At the PBEsol level, the (100) surface of GaAlAg2As2I2 (No. 5) (15.3-Å-thick slab) shows a surface energy per unit area of 0.5 J/m2.